{"formula": "Rb3PrPm2Te6", "sg": "C2/m", "xc": "r2SCAN+rVV10", "b-axis electron effective mass [m_0]": 0.42, "electron effective mass along [100] [m_0]": 0.42, "effective mass of electrons along the ab-plane normal [m_0]": 0.72}
{"formula": "Li2BaSnSe4", "sg": "I-42m", "xc": "r2SCAN+rVV10", "me* in the ab plane [m_0]": 0.54, "electron mass parallel to the c-axis [m_0]": 0.45}
{"formula": "CsTlSe₂H₂", "sg": "I4/m", "xc": "r2SCAN+rVV10", "me* in the ab plane [m_0]": 0.30, "electron mass parallel to the c-axis [m_0]": 0.29}
{"formula": "CsK3As2O5", "sg": "Cm", "xc": "r2SCAN meta-GGA", "electron effective mass at 10° from [101] [m_0]": 0.88, "b-axis electron effective mass [m_0]": 1.6, "electron effective mass me* at 23° from c [m_0]": 2.8}
{"formula": "VF₃", "sg": "P2₁/c", "xc": "r2SCAN+U", "b-axis electron effective mass [m_0]": 8.4, "electron effective mass me* at 3° from c [m_0]": 9.3}
{"formula": "C₁₀H₇Br₅O₂", "sg": "Cc", "xc": "r2SCAN+rVV10", "electron effective mass at 2° from [101] [m_0]": 1.4, "b-axis electron effective mass [m_0]": 2.2, "electron effective mass at 20° from the a axis [m_0]": 24}
{"formula": "PuLaNI₂Br", "sg": "C2/m", "xc": "r2SCAN+rVV10", "b-axis electron effective mass [m_0]": 17}
{"formula": "Cd₂SrSb₂", "sg": "P3̄m1", "xc": "r2SCAN+rVV10", "me* in the ab plane [m_0]": 0.095, "electron mass parallel to the c-axis [m_0]": 2.3}
{"formula": "HgCN2", "sg": "P21/c", "xc": "r2SCAN+rVV10", "me* (10° from a*) [m_0]": 0.59, "electron effective mass me* at 10° from c [m_0]": 1.6, "b-axis electron effective mass [m_0]": 5.9}
{"formula": "BSeS", "sg": "P1̄", "xc": "r2SCAN+rVV10", "electron effective mass at 22° from [11̄1̄] [m_0]": 1.4, "effective mass of electrons at an angle of 14° to the crystallographic b axis [m_0]": 2.3, "electron effective mass at 23° from [101] [m_0]": 12}
{"formula": "Cs₂AgC₂O₆", "sg": "C2/m", "xc": "r2SCAN meta-GGA", "b-axis electron effective mass [m_0]": 0.18}
{"formula": "K2CuCoCl6", "sg": "P-1", "xc": "r2SCAN+U", "electron effective mass at 3° from the a axis [m_0]": 1.3, "effective mass of electrons at an angle of 3° to the crystallographic b axis [m_0]": 1.7}